Relaxed structures from a DFT study of Mn on Nb's site at the 1/2⟨111⟩ edge dislocation in Nb (Im-3m)

They can include metastable forms and reference structures, such as a clean host or a free molecule. Learned potentials proposed many of the starting structures, and made any amorphous part.

The defect in the dipole's cell (MnNb413), relaxed in PBEsol with the first 234 atoms held:
414
Lattice="32.6508 0 0 0.5205 27.8185 -2.6723 0 0 8.0168" pbc="T T T"
Nb 3.41 17.716 -1.375
Nb 6.192 17.789 -1.361
Nb 11.879 22.409 -1.353
Nb 14.924 26.809 -1.356
Nb 11.954 26.943 -1.353
Nb 9.033 27.004 -1.351
Nb 8.995 17.804 -1.336
Nb 11.789 17.762 -1.32
Nb 3.279 22.367 -1.34
Nb 6.155 22.422 -1.344
Nb 9.017 22.437 -1.348
Nb 32.827 26.71 -1.335
Nb 3.171 26.859 -1.346
Nb 6.121 26.969 -1.348
Nb 3.302 5.685 -0.053
Nb 6.39 5.885 -0.086
Nb 30.233 0.993 -0.014
Nb 0.581 1.146 -0.026
Nb 15.481 1.141 0.003
Nb 3.584 1.307 -0.032
Nb 12.477 1.31 0.004
Nb 6.557 1.438 -0.029
Nb 9.505 1.443 -0.002
Nb 21.5 5.403 -0.008
Nb 24.36 5.384 -0.013
Nb 27.224 5.407 -0.016
Nb 18.624 5.462 0.002
Nb 30.104 5.469 -0.021
Nb 0.351 5.561 -0.037
Nb 15.724 5.557 0.021
Nb 12.765 5.692 0.037
Nb 16.091 10.279 -0.03
Nb 32.67 10.267 0.012
Nb 2.693 10.448 0
Nb 13.425 10.468 -0.014
Nb 5.356 10.669 -0.003
Nb 10.761 10.688 -0.009
Nb 8.059 10.792 -0.005
Nb 2.559 15.285 -0.034
Nb 5.293 15.411 -0.029
Nb 10.831 15.423 0.014
Nb 8.061 15.461 -0.008
Nb 2.405 20.04 -0.023
Nb 5.227 20.105 -0.019
Nb 8.063 20.132 -0.009
Nb 10.899 20.116 -0.001
Nb 2.25 24.59 0.007
Nb 5.172 24.683 -0.001
Nb 8.065 24.728 -0.011
Nb 10.952 24.707 -0.021
Nb 9.659 5.895 0.06
Nb 4.67 8.166 1.25
Nb 7.227 8.385 1.241
Nb 20.5 3.145 1.339
Nb 23.394 3.094 1.328
Nb 26.281 3.11 1.319
Nb 17.57 3.249 1.349
Nb 29.187 3.184 1.31
Nb 32.135 3.3 1.299
Nb 2.482 3.455 1.286
Nb 5.515 3.633 1.29
Nb 8.533 3.694 1.328
Nb 20.587 7.726 1.312
Nb 23.418 7.691 1.316
Nb 26.255 7.699 1.328
Nb 29.085 7.746 1.334
Nb 17.778 7.8 1.318
Nb 31.895 7.833 1.331
Nb 15.009 7.916 1.344
Nb 2.006 7.959 1.305
Nb 1.711 12.812 1.332
Nb 4.395 12.996 1.317
Nb 12.624 12.958 1.338
Nb 7.131 13.103 1.322
Nb 9.905 13.091 1.343
Nb 4.333 17.747 1.3
Nb 7.125 17.8 1.319
Nb 9.928 17.796 1.343
Nb 4.239 22.39 1.33
Nb 7.11 22.431 1.327
Nb 9.97 22.432 1.323
Nb 1.178 26.762 1.334
Nb 4.16 26.903 1.324
Nb 12.938 26.906 1.319
Nb 7.095 26.991 1.324
Nb 10.002 26.994 1.32
Nb 14.587 3.4 1.363
Nb 11.556 3.588 1.361
Nb 12.324 8.103 1.392
Nb 9.76 8.363 1.449
Nb 1.583 1.199 2.643
Nb 4.579 1.356 2.639
Nb 7.54 1.46 2.65
Nb 31.067 5.497 2.647
Nb 1.327 5.598 2.631
Nb 4.307 5.744 2.611
Nb 7.445 5.911 2.619
Nb 3.465 15.334 2.638
Nb 6.213 15.436 2.649
Nb 3.344 20.066 2.65
Nb 11.918 24.685 2.648
Nb 31.23 1.042 2.654
Nb 16.484 1.085 2.673
Nb 13.477 1.254 2.675
Nb 10.491 1.409 2.674
Nb 19.585 5.438 2.669
Nb 22.454 5.392 2.662
Nb 25.314 5.388 2.658
Nb 28.182 5.424 2.655
Nb 16.697 5.521 2.687
Nb 13.761 5.641 2.702
Nb 10.708 5.841 2.738
Nb 30.86 10.171 2.688
Nb 0.913 10.322 2.68
Nb 14.311 10.4 2.653
Nb 3.578 10.52 2.668
Nb 11.655 10.622 2.663
Nb 6.257 10.727 2.669
Nb 8.96 10.781 2.669
Nb 11.748 15.392 2.689
Nb 8.987 15.458 2.673
Nb 6.172 20.118 2.656
Nb 9.008 20.131 2.667
Nb 11.842 20.102 2.672
Nb 3.228 24.626 2.676
Nb 6.139 24.705 2.668
Nb 9.026 24.729 2.659
Nb 5.519 8.267 3.889
Nb 21.468 3.121 4.008
Nb 24.356 3.092 3.997
Nb 27.246 3.13 3.988
Nb 18.552 3.208 4.018
Nb 30.165 3.218 3.98
Nb 0.478 3.348 3.967
Nb 15.587 3.345 4.031
Nb 3.492 3.516 3.958
Nb 12.568 3.525 4.036
Nb 6.523 3.672 3.973
Nb 9.539 3.677 4.014
Nb 21.529 7.71 3.985
Nb 24.364 7.689 3.992
Nb 27.2 7.711 4.003
Nb 18.711 7.77 3.987
Nb 30.025 7.771 4.008
Nb 0.172 7.871 3.996
Nb 15.926 7.873 4.006
Nb 2.905 8.016 3.965
Nb 13.208 8.029 4.043
Nb 8.07 8.384 3.988
Nb 2.602 12.876 4
Nb 13.518 12.897 4.004
Nb 5.299 13.046 3.986
Nb 8.057 13.111 4.001
Nb 10.819 13.059 4.019
Nb 2.492 17.678 3.969
Nb 5.261 17.772 3.977
Nb 8.06 17.805 4
Nb 10.86 17.782 4.021
Nb 2.317 22.342 4.008
Nb 5.198 22.408 4.001
Nb 8.063 22.436 3.999
Nb 10.923 22.423 3.994
Nb 2.176 26.812 4.002
Nb 5.144 26.94 3.997
Nb 13.928 26.86 3.991
Nb 8.065 27.003 3.995
Nb 10.976 26.972 3.992
Nb 10.613 8.295 4.126
Nb 29.24 0.946 5.333
Nb 32.231 1.093 5.322
Nb 14.479 1.197 5.348
Nb 2.585 1.254 5.315
Nb 5.571 1.402 5.312
Nb 11.483 1.362 5.349
Nb 8.523 1.462 5.334
Nb 20.543 5.418 5.339
Nb 23.407 5.386 5.333
Nb 26.268 5.395 5.329
Nb 29.142 5.445 5.326
Nb 32.032 5.528 5.313
Nb 2.31 5.639 5.299
Nb 5.342 5.82 5.266
Nb 15.199 10.337 5.321
Nb 1.804 10.383 5.349
Nb 12.541 10.544 5.335
Nb 4.464 10.599 5.34
Nb 9.86 10.743 5.339
Nb 7.158 10.771 5.339
Nb 1.658 15.23 5.313
Nb 4.376 15.377 5.312
Nb 7.136 15.454 5.328
Nb 4.285 20.088 5.324
Nb 7.117 20.128 5.332
Nb 9.954 20.126 5.343
Nb 4.203 24.656 5.346
Nb 7.102 24.72 5.337
Nb 9.988 24.722 5.328
Nb 12.888 24.658 5.317
Nb 17.661 5.49 5.352
Nb 14.746 5.596 5.37
Nb 11.752 5.76 5.393
Nb 8.58 5.912 5.356
Nb 31.768 10.217 5.36
Nb 9.91 15.445 5.353
Nb 12.66 15.353 5.362
Nb 1.266 24.55 5.356
Nb 31.147 3.257 6.648
Nb 1.477 3.4 6.634
Nb 4.504 3.579 6.631
Nb 3.794 8.084 6.621
Nb 6.368 8.347 6.551
Nb 22.432 3.104 6.676
Nb 25.318 3.097 6.667
Nb 19.529 3.174 6.687
Nb 28.215 3.155 6.657
Nb 16.581 3.294 6.699
Nb 13.58 3.459 6.709
Nb 10.547 3.64 6.699
Nb 7.53 3.692 6.659
Nb 19.647 7.746 6.658
Nb 22.473 7.699 6.658
Nb 25.31 7.691 6.669
Nb 28.143 7.726 6.677
Nb 16.848 7.834 6.669
Nb 30.961 7.8 6.679
Nb 1.093 7.912 6.66
Nb 14.101 7.968 6.701
Nb 8.903 8.386 6.742
Nb 0.82 12.751 6.68
Nb 3.497 12.938 6.667
Nb 11.725 13.014 6.689
Nb 6.211 13.083 6.66
Nb 8.982 13.107 6.681
Nb 11.458 8.194 6.768
Nb 22.594 17.12 -1.376
Nb 25.283 17.052 -1.363
Nb 27.946 17.245 -1.37
Nb 30.612 17.437 -1.373
Nb 0.664 17.59 -1.377
Nb 23.793 21.759 -1.441
Nb 20.679 22.069 -1.392
Nb 17.684 22.232 -1.381
Nb 14.764 22.345 -1.364
Nb 20.942 26.454 -1.351
Nb 17.941 26.635 -1.359
Nb 19.908 17.313 -1.344
Nb 17.25 17.519 -1.331
Nb 14.549 17.663 -1.319
Nb 27.101 21.989 -1.312
Nb 30.122 22.161 -1.317
Nb 33.041 22.275 -1.33
Nb 23.885 26.339 -1.343
Nb 26.83 26.401 -1.328
Nb 29.819 26.55 -1.329
Nb 21.827 19.546 -0.126
Nb 21.44 0.846 0.001
Nb 24.345 0.809 -0.007
Nb 27.266 0.87 -0.011
Nb 18.488 0.969 0
Nb 21.575 10.048 -0.039
Nb 24.375 10.018 -0.017
Nb 27.174 10.046 0.003
Nb 18.806 10.138 -0.042
Nb 29.945 10.134 0.013
Nb 24.383 14.711 -0.012
Nb 21.624 14.78 -0.034
Nb 27.137 14.784 -0.009
Nb 18.926 14.948 -0.013
Nb 29.829 14.944 -0.023
Nb 16.256 15.139 0.003
Nb 32.507 15.121 -0.03
Nb 13.566 15.308 0.017
Nb 24.328 19.377 -0.023
Nb 19.243 19.817 -0.048
Nb 29.502 19.795 -0.003
Nb 32.251 19.933 -0.019
Nb 16.514 19.971 -0.013
Nb 13.722 20.065 -0.001
Nb 22.886 24.107 -0.027
Nb 25.89 24.126 -0.006
Nb 19.869 24.293 -0.036
Nb 28.928 24.289 0.023
Nb 16.844 24.486 -0.041
Nb 31.939 24.458 0.019
Nb 13.869 24.626 -0.03
Nb 26.866 19.571 0.053
Nb 20.69 12.439 1.294
Nb 23.455 12.373 1.31
Nb 26.232 12.383 1.331
Nb 28.976 12.483 1.339
Nb 17.975 12.589 1.303
Nb 31.68 12.637 1.337
Nb 15.299 12.77 1.319
Nb 23.473 17.032 1.325
Nb 26.165 17.119 1.317
Nb 20.788 17.22 1.326
Nb 28.836 17.308 1.309
Nb 18.136 17.447 1.34
Nb 31.509 17.49 1.299
Nb 1.571 17.636 1.295
Nb 24.978 21.892 1.319
Nb 21.744 21.965 1.289
Nb 28.121 22.062 1.348
Nb 18.679 22.186 1.305
Nb 31.097 22.203 1.346
Nb 1.354 22.308 1.337
Nb 15.732 22.312 1.306
Nb 12.84 22.393 1.317
Nb 24.866 26.348 1.332
Nb 21.928 26.404 1.322
Nb 27.83 26.454 1.346
Nb 18.943 26.574 1.314
Nb 30.827 26.606 1.343
Nb 15.932 26.751 1.314
Nb 15.457 17.619 1.352
Nb 12.715 17.736 1.355
Nb 22.508 10.031 2.639
Nb 19.725 10.1 2.63
Nb 16.989 10.228 2.637
Nb 22.54 14.736 2.64
Nb 19.813 14.881 2.648
Nb 30.719 15.005 2.648
Nb 0.752 15.178 2.641
Nb 22.676 19.408 2.616
Nb 20.136 19.734 2.629
Nb 20.882 24.215 2.642
Nb 17.842 24.426 2.629
Nb 14.851 24.587 2.638
Nb 22.411 0.827 2.67
Nb 25.314 0.816 2.664
Nb 19.478 0.923 2.671
Nb 28.249 0.905 2.661
Nb 25.309 10.022 2.664
Nb 28.103 10.07 2.68
Nb 25.309 14.731 2.665
Nb 28.035 14.834 2.657
Nb 17.143 15.076 2.672
Nb 14.467 15.256 2.685
Nb 27.733 19.667 2.719
Nb 17.438 19.924 2.661
Nb 30.414 19.852 2.671
Nb 0.53 19.971 2.653
Nb 14.656 20.038 2.672
Nb 23.899 24.095 2.657
Nb 26.904 24.18 2.679
Nb 29.933 24.352 2.694
Nb 32.928 24.506 2.686
Nb 25.168 19.475 2.763
Nb 21.61 12.409 3.968
Nb 24.381 12.366 3.989
Nb 27.146 12.416 4.006
Nb 18.875 12.534 3.971
Nb 29.88 12.531 4.012
Nb 16.189 12.71 3.988
Nb 32.573 12.697 4.007
Nb 21.664 17.12 4.002
Nb 24.348 17.081 4.021
Nb 27.049 17.193 3.984
Nb 19.022 17.386 4.015
Nb 29.719 17.385 3.98
Nb 32.407 17.543 3.971
Nb 16.354 17.57 4.022
Nb 13.631 17.703 4.027
Nb 22.891 21.811 3.968
Nb 26.117 21.979 4.023
Nb 19.678 22.119 3.97
Nb 29.134 22.118 4.033
Nb 32.069 22.242 4.018
Nb 16.697 22.273 3.971
Nb 13.797 22.371 3.985
Nb 22.914 26.359 3.994
Nb 25.848 26.374 4.012
Nb 19.95 26.505 3.99
Nb 28.824 26.504 4.019
Nb 16.94 26.689 3.988
Nb 31.828 26.66 4.013
Nb 23.38 0.815 5.341
Nb 26.288 0.841 5.336
Nb 20.463 0.878 5.346
Nb 17.49 1.023 5.347
Nb 23.441 10.023 5.319
Nb 26.242 10.032 5.343
Nb 20.648 10.072 5.303
Nb 17.894 10.182 5.306
Nb 23.46 14.718 5.322
Nb 20.718 14.825 5.316
Nb 26.222 14.752 5.335
Nb 28.931 14.894 5.325
Nb 18.036 15.019 5.339
Nb 31.612 15.066 5.318
Mn 23.497 19.228 5.309
Nb 21.139 19.651 5.277
Nb 18.379 19.883 5.316
Nb 31.315 19.898 5.333
Nb 1.461 20.006 5.322
Nb 15.593 20.009 5.34
Nb 12.785 20.086 5.345
Nb 21.902 24.141 5.308
Nb 24.883 24.091 5.342
Nb 18.854 24.36 5.298
Nb 15.84 24.54 5.307
Nb 29.026 10.1 5.355
Nb 15.364 15.202 5.353
Nb 25.854 19.536 5.399
Nb 28.564 19.749 5.361
Nb 27.913 24.233 5.37
Nb 30.94 24.408 5.368
Nb 22.529 12.385 6.648
Nb 19.783 12.489 6.641
Nb 25.304 12.372 6.67
Nb 28.064 12.444 6.682
Nb 17.082 12.65 6.653
Nb 30.783 12.582 6.682
Nb 14.41 12.835 6.67

The defect in the dipole's cell (MnNb413), relaxed in PBEsol with the first 233 atoms held:
414
Lattice="32.6508 0 0 0.5205 27.8185 -2.6723 0 0 8.0168" pbc="T T T"
Nb 3.41 17.716 -1.375
Nb 6.192 17.789 -1.361
Nb 11.954 26.943 -1.353
Nb 9.033 27.004 -1.351
Nb 8.995 17.804 -1.336
Nb 3.279 22.367 -1.34
Nb 6.155 22.422 -1.344
Nb 9.017 22.437 -1.348
Nb 32.827 26.71 -1.335
Nb 3.171 26.859 -1.346
Nb 6.121 26.969 -1.348
Nb 3.302 5.685 -0.053
Nb 6.39 5.885 -0.086
Nb 30.233 0.993 -0.014
Nb 0.581 1.146 -0.026
Nb 15.481 1.141 0.003
Nb 3.584 1.307 -0.032
Nb 12.477 1.31 0.004
Nb 6.557 1.438 -0.029
Nb 9.505 1.443 -0.002
Nb 21.5 5.403 -0.008
Nb 24.36 5.384 -0.013
Nb 27.224 5.407 -0.016
Nb 18.624 5.462 0.002
Nb 30.104 5.469 -0.021
Nb 0.351 5.561 -0.037
Nb 15.724 5.557 0.021
Nb 12.765 5.692 0.037
Nb 29.946 10.129 0.016
Nb 32.67 10.267 0.012
Nb 2.693 10.448 0
Nb 13.425 10.468 -0.014
Nb 5.356 10.669 -0.003
Nb 10.761 10.688 -0.009
Nb 8.059 10.792 -0.005
Nb 2.559 15.285 -0.034
Nb 5.293 15.411 -0.029
Nb 10.831 15.423 0.014
Nb 8.061 15.461 -0.008
Nb 2.405 20.04 -0.023
Nb 5.227 20.105 -0.019
Nb 8.063 20.132 -0.009
Nb 10.899 20.116 -0.001
Nb 2.25 24.59 0.007
Nb 5.172 24.683 -0.001
Nb 8.065 24.728 -0.011
Nb 10.952 24.707 -0.021
Nb 9.659 5.895 0.06
Nb 4.67 8.166 1.25
Nb 7.227 8.385 1.241
Nb 20.5 3.145 1.339
Nb 23.394 3.094 1.328
Nb 26.281 3.11 1.319
Nb 17.57 3.249 1.349
Nb 29.187 3.184 1.31
Nb 32.135 3.3 1.299
Nb 2.482 3.455 1.286
Nb 5.515 3.633 1.29
Nb 8.533 3.694 1.328
Nb 20.587 7.726 1.312
Nb 23.418 7.691 1.316
Nb 26.255 7.699 1.328
Nb 29.085 7.746 1.334
Nb 17.778 7.8 1.318
Nb 31.895 7.833 1.331
Nb 15.009 7.916 1.344
Nb 2.006 7.959 1.305
Nb 1.711 12.812 1.332
Nb 4.395 12.996 1.317
Nb 12.624 12.958 1.338
Nb 7.131 13.103 1.322
Nb 9.905 13.091 1.343
Nb 1.579 17.634 1.296
Nb 4.333 17.747 1.3
Nb 7.125 17.8 1.319
Nb 9.928 17.796 1.343
Nb 1.353 22.313 1.34
Nb 4.239 22.39 1.33
Nb 7.11 22.431 1.327
Nb 9.97 22.432 1.323
Nb 1.178 26.762 1.334
Nb 4.16 26.903 1.324
Nb 12.938 26.906 1.319
Nb 7.095 26.991 1.324
Nb 10.002 26.994 1.32
Nb 14.587 3.4 1.363
Nb 11.556 3.588 1.361
Nb 12.324 8.103 1.392
Nb 9.76 8.363 1.449
Nb 1.583 1.199 2.643
Nb 4.579 1.356 2.639
Nb 7.54 1.46 2.65
Nb 31.067 5.497 2.647
Nb 1.327 5.598 2.631
Nb 4.307 5.744 2.611
Nb 7.445 5.911 2.619
Nb 0.761 15.171 2.644
Nb 3.465 15.334 2.638
Nb 6.213 15.436 2.649
Nb 3.344 20.066 2.65
Nb 11.918 24.685 2.648
Nb 31.23 1.042 2.654
Nb 13.477 1.254 2.675
Nb 10.491 1.409 2.674
Nb 19.585 5.438 2.669
Nb 22.454 5.392 2.662
Nb 25.314 5.388 2.658
Nb 28.182 5.424 2.655
Nb 16.697 5.521 2.687
Nb 13.761 5.641 2.702
Nb 10.708 5.841 2.738
Nb 30.86 10.171 2.688
Nb 0.913 10.322 2.68
Nb 14.311 10.4 2.653
Nb 3.578 10.52 2.668
Nb 11.655 10.622 2.663
Nb 6.257 10.727 2.669
Nb 8.96 10.781 2.669
Nb 11.748 15.392 2.689
Nb 8.987 15.458 2.673
Nb 6.172 20.118 2.656
Nb 9.008 20.131 2.667
Nb 32.925 24.504 2.688
Nb 3.228 24.626 2.676
Nb 6.139 24.705 2.668
Nb 9.026 24.729 2.659
Nb 5.519 8.267 3.889
Nb 21.468 3.121 4.008
Nb 24.356 3.092 3.997
Nb 27.246 3.13 3.988
Nb 18.552 3.208 4.018
Nb 30.165 3.218 3.98
Nb 0.478 3.348 3.967
Nb 15.587 3.345 4.031
Nb 3.492 3.516 3.958
Nb 12.568 3.525 4.036
Nb 6.523 3.672 3.973
Nb 9.539 3.677 4.014
Nb 21.529 7.71 3.985
Nb 24.364 7.689 3.992
Nb 27.2 7.711 4.003
Nb 18.711 7.77 3.987
Nb 30.025 7.771 4.008
Nb 0.172 7.871 3.996
Nb 15.926 7.873 4.006
Nb 2.905 8.016 3.965
Nb 13.208 8.029 4.043
Nb 8.07 8.384 3.988
Nb 32.579 12.689 4.011
Nb 2.602 12.876 4
Nb 5.299 13.046 3.986
Nb 8.057 13.111 4.001
Nb 10.819 13.059 4.019
Nb 2.492 17.678 3.969
Nb 5.261 17.772 3.977
Nb 8.06 17.805 4
Nb 10.86 17.782 4.021
Nb 2.317 22.342 4.008
Nb 5.198 22.408 4.001
Nb 8.063 22.436 3.999
Nb 10.923 22.423 3.994
Nb 31.825 26.657 4.012
Nb 2.176 26.812 4.002
Nb 5.144 26.94 3.997
Nb 13.928 26.86 3.991
Nb 8.065 27.003 3.995
Nb 10.976 26.972 3.992
Nb 10.613 8.295 4.126
Nb 29.24 0.946 5.333
Nb 32.231 1.093 5.322
Nb 14.479 1.197 5.348
Nb 2.585 1.254 5.315
Nb 5.571 1.402 5.312
Nb 11.483 1.362 5.349
Nb 8.523 1.462 5.334
Nb 20.543 5.418 5.339
Nb 23.407 5.386 5.333
Nb 26.268 5.395 5.329
Nb 29.142 5.445 5.326
Nb 32.032 5.528 5.313
Nb 2.31 5.639 5.299
Nb 5.342 5.82 5.266
Nb 15.199 10.337 5.321
Nb 1.804 10.383 5.349
Nb 12.541 10.544 5.335
Nb 4.464 10.599 5.34
Nb 9.86 10.743 5.339
Nb 7.158 10.771 5.339
Nb 1.658 15.23 5.313
Nb 4.376 15.377 5.312
Nb 7.136 15.454 5.328
Nb 1.47 20.009 5.324
Nb 4.285 20.088 5.324
Nb 7.117 20.128 5.332
Nb 9.954 20.126 5.343
Nb 4.203 24.656 5.346
Nb 7.102 24.72 5.337
Nb 9.988 24.722 5.328
Nb 17.661 5.49 5.352
Nb 14.746 5.596 5.37
Nb 11.752 5.76 5.393
Nb 8.58 5.912 5.356
Nb 31.768 10.217 5.36
Nb 9.91 15.445 5.353
Nb 1.266 24.55 5.356
Nb 31.147 3.257 6.648
Nb 1.477 3.4 6.634
Nb 4.504 3.579 6.631
Nb 3.794 8.084 6.621
Nb 6.368 8.347 6.551
Nb 22.432 3.104 6.676
Nb 25.318 3.097 6.667
Nb 19.529 3.174 6.687
Nb 28.215 3.155 6.657
Nb 16.581 3.294 6.699
Nb 13.58 3.459 6.709
Nb 10.547 3.64 6.699
Nb 7.53 3.692 6.659
Nb 19.647 7.746 6.658
Nb 22.473 7.699 6.658
Nb 25.31 7.691 6.669
Nb 28.143 7.726 6.677
Nb 16.848 7.834 6.669
Nb 30.961 7.8 6.679
Nb 1.093 7.912 6.66
Nb 14.101 7.968 6.701
Nb 8.903 8.386 6.742
Nb 0.82 12.751 6.68
Nb 3.497 12.938 6.667
Nb 11.725 13.014 6.689
Nb 6.211 13.083 6.66
Nb 8.982 13.107 6.681
Nb 11.458 8.194 6.768
Nb 27.948 17.234 -1.354
Nb 19.895 17.289 -1.351
Nb 30.618 17.43 -1.367
Nb 0.663 17.588 -1.376
Nb 23.869 21.894 -1.4
Nb 20.72 22.033 -1.392
Nb 17.704 22.23 -1.377
Nb 14.771 22.345 -1.366
Nb 11.883 22.413 -1.354
Nb 20.938 26.45 -1.353
Nb 17.945 26.629 -1.359
Nb 14.935 26.805 -1.356
Nb 22.573 17.079 -1.346
Nb 25.262 17.082 -1.347
Nb 17.239 17.506 -1.334
Nb 14.546 17.664 -1.321
Nb 11.79 17.765 -1.32
Nb 27.099 21.993 -1.294
Nb 30.118 22.163 -1.317
Nb 33.04 22.275 -1.328
Nb 23.884 26.348 -1.344
Nb 26.84 26.414 -1.325
Nb 29.826 26.555 -1.327
Nb 21.805 19.474 -0.066
Nb 21.436 0.85 0.001
Nb 24.344 0.809 -0.005
Nb 27.266 0.872 -0.01
Nb 18.487 0.969 0.001
Nb 21.578 10.049 -0.038
Nb 24.375 10.021 -0.018
Nb 27.174 10.047 0.003
Nb 18.809 10.137 -0.043
Nb 16.092 10.279 -0.03
Nb 24.388 14.731 -0.014
Nb 21.627 14.775 -0.034
Nb 27.131 14.787 -0.009
Nb 18.916 14.938 -0.023
Nb 29.827 14.943 -0.018
Nb 16.248 15.134 0.001
Nb 32.509 15.117 -0.027
Nb 13.565 15.307 0.015
Nb 24.312 19.49 0.047
Nb 19.238 19.799 -0.043
Nb 29.512 19.796 0.016
Nb 32.253 19.93 -0.012
Nb 16.514 19.967 -0.013
Nb 13.72 20.068 -0.003
Nb 22.9 24.117 -0.026
Nb 25.906 24.145 0.005
Nb 19.878 24.275 -0.04
Nb 28.931 24.297 0.026
Nb 16.85 24.48 -0.044
Nb 31.936 24.458 0.02
Nb 13.873 24.627 -0.033
Nb 26.876 19.572 0.095
Nb 20.695 12.443 1.292
Nb 23.457 12.375 1.308
Nb 26.226 12.394 1.328
Nb 28.973 12.484 1.341
Nb 17.975 12.586 1.3
Nb 31.679 12.636 1.338
Nb 15.297 12.77 1.319
Nb 23.443 17.102 1.347
Nb 26.145 17.139 1.318
Nb 20.769 17.184 1.324
Nb 28.831 17.316 1.318
Nb 18.125 17.446 1.339
Nb 31.512 17.487 1.305
Nb 15.448 17.618 1.349
Nb 21.831 21.879 1.261
Nb 25.105 21.95 1.344
Nb 18.693 22.168 1.291
Nb 15.731 22.31 1.299
Nb 12.839 22.396 1.314
Nb 21.928 26.392 1.319
Nb 24.867 26.355 1.339
Nb 27.832 26.461 1.35
Nb 18.951 26.559 1.318
Nb 30.828 26.609 1.343
Nb 15.94 26.745 1.317
Nb 12.71 17.738 1.354
Nb 28.143 22.07 1.374
Nb 31.094 22.204 1.354
Nb 22.509 10.034 2.64
Nb 19.727 10.101 2.629
Nb 16.989 10.227 2.636
Nb 22.538 14.742 2.643
Nb 19.816 14.877 2.646
Nb 30.72 15.005 2.65
Mn 22.619 19.294 2.59
Nb 20.238 19.712 2.607
Nb 17.455 19.929 2.642
Nb 20.903 24.19 2.625
Nb 17.857 24.415 2.624
Nb 14.857 24.584 2.636
Nb 22.409 0.827 2.672
Nb 25.314 0.822 2.666
Nb 19.479 0.917 2.675
Nb 28.249 0.906 2.663
Nb 16.49 1.077 2.677
Nb 25.309 10.024 2.662
Nb 28.102 10.071 2.68
Nb 25.302 14.739 2.658
Nb 28.031 14.84 2.659
Nb 17.141 15.076 2.668
Nb 14.464 15.256 2.684
Nb 24.994 19.5 2.727
Nb 27.677 19.677 2.722
Nb 30.395 19.851 2.675
Nb 0.527 19.971 2.654
Nb 14.658 20.043 2.668
Nb 11.844 20.106 2.672
Nb 23.894 24.096 2.661
Nb 26.912 24.186 2.701
Nb 29.939 24.357 2.702
Nb 22.787 21.781 3.847
Nb 19.696 22.117 3.94
Nb 21.611 12.412 3.971
Nb 24.379 12.371 3.989
Nb 27.147 12.414 4.006
Nb 18.879 12.535 3.968
Nb 29.881 12.53 4.013
Nb 16.189 12.708 3.984
Nb 13.518 12.897 4.004
Nb 24.374 17.047 3.983
Nb 21.686 17.174 3.966
Nb 27.054 17.178 3.98
Nb 19.014 17.374 3.997
Nb 29.721 17.374 3.98
Nb 32.412 17.54 3.971
Nb 16.349 17.571 4.012
Nb 13.631 17.704 4.025
Nb 29.135 22.12 4.04
Nb 32.072 22.24 4.023
Nb 16.714 22.271 3.96
Nb 13.803 22.374 3.982
Nb 22.903 26.359 3.997
Nb 25.845 26.372 4.019
Nb 19.95 26.502 3.993
Nb 28.823 26.503 4.02
Nb 16.943 26.688 3.986
Nb 26.077 21.929 4.059
Nb 20.963 19.624 5.229
Nb 23.375 0.812 5.342
Nb 26.288 0.845 5.336
Nb 20.461 0.877 5.347
Nb 17.492 1.019 5.347
Nb 23.441 10.023 5.319
Nb 26.243 10.032 5.341
Nb 20.649 10.071 5.302
Nb 17.895 10.18 5.304
Nb 23.46 14.726 5.325
Nb 20.718 14.826 5.311
Nb 26.224 14.75 5.336
Nb 28.933 14.885 5.328
Nb 18.032 15.007 5.333
Nb 31.615 15.06 5.319
Nb 23.481 19.392 5.26
Nb 18.342 19.87 5.294
Nb 31.329 19.891 5.337
Nb 15.588 20.009 5.332
Nb 12.783 20.09 5.343
Nb 21.892 24.144 5.303
Nb 24.89 24.111 5.332
Nb 18.869 24.353 5.299
Nb 15.856 24.535 5.304
Nb 12.895 24.659 5.316
Nb 29.025 10.098 5.356
Nb 15.359 15.197 5.35
Nb 12.658 15.354 5.362
Nb 26.018 19.491 5.435
Nb 28.608 19.731 5.365
Nb 27.921 24.234 5.373
Nb 30.943 24.407 5.37
Nb 22.534 12.392 6.647
Nb 19.78 12.481 6.637
Nb 25.309 12.372 6.668
Nb 28.064 12.442 6.683
Nb 17.079 12.645 6.651
Nb 30.783 12.579 6.685
Nb 14.407 12.832 6.668
